compound; symmetry; system; functional; remark; work function Φ [eV]; observed
γ-P3N5; Imm2; (100) surface, 5.2 Å film; PBEsol; -; 6.2; -
HgCd; R-3m; (11-20) surface, 3.5 Å film; PBEsol; -; 3.9; -
NaZnSb; -; slab cut parallel to the (100) plane, ~11 Å thick, outermost Na replaced by In; PBEsol; -; 4.3; -
AgCuNiSn; Pmn21; (100) surface, 8.9 Å film; r2SCAN; -; 4.5; -
TiCrC2; R-3m; (11-20) surface, 5.9 Å film; PBEsol; doubtful; 4.3; -
ScSn3; P63/mmc; (0001) surface, 8.4 Å film; LDA; -; 4.3; -
IrPtO4; Cmmm; (100) surface plane, 9.7-Å-thick slab; PBE; -; 6.6; -
TiNiSi4; R-3m; (11-20) surface plane, 7.3-Å-thick slab; LDA; -; 4.7; -
YB4; P4/mbm; (100) surface plane, 10.5-Å-thick slab; PBE; -; 3.8; YB4 (phase not stated): work function 3.45 eV (1890 K, effective work function, approximate, thermionic emission)
In2Sn; C2/m; (010) surface plane, 5.0-Å-thick slab; PBE; -; 4.1; -
TiZrCN; P4/mmm; (110) surface plane, 6.7-Å-thick slab; LDA; -; 3.4; -
CoPdGeSi; P21; (100) surface plane, 9.4-Å-thick slab; PBEsol; -; 4.6; -